ZnMgO$_2$ in No. 129, pressurized to 4 GPa by DFT (r2SCAN) -> lattice constant a 2.977 Å, lattice constant c 8.419 Å, density 5.416 g/cm³, mean distance to the nearest neighbour 2.086 Å, shortest distance from O to its first shell of neighbours 2.078 Å, longest distance from O to its first shell of neighbours 2.133 Å
GeO$_2$ in No. 141 by HISS (remark: without LO-TO splitting) -> highest zone-center phonon 870 cm⁻¹; vs experiment: GeO2 (rutile, P42/mnm): highest zone-centre phonon = 870 cm⁻¹ (single crystal, B2g, Raman)
PbScAgO$_4$ in No. 82 by SevenNet-l3i5 (machine-learned potential) (remark: without LO-TO splitting) -> highest zone-center phonon 635 cm⁻¹
PbAgAsO$_4$ in No. 2 by DFT (r2SCAN) (remark: doubtful) -> electron effective mass 0.76 electron masses
Zn$_6$CuMn in No. 123, -2% equibiaxial strain in (001) by DFT (r2SCAN) -> lattice constant a 3.881 Å, lattice constant c 7.199 Å, density 7.820 g/cm³, mean distance to the nearest neighbour 2.631 Å, shortest distance from Zn to its first shell of neighbours 2.615 Å, longest distance from Zn to its first shell of neighbours 2.745 Å
Al$_2$Co$_3$Ge in No. 65, in the unit cell of Co$_3$Ga$_2$Ge by rev-vdW-DF2 -> magnetic moment 0.22 μB per atom
MgAgAl4 in C2/m, +2.4% biaxial strain in the (001) plane by hybrid DFT (HSE06) -> lowest optical phonon at the zone centre (negative if imaginary) 65.08 cm⁻¹
WNb$_3$CN$_2$ in No. 44 by DFT (r2SCAN) -> electron-phonon coupling constant λ 0.866, electrons' mean free path at 300 K 3.120 nm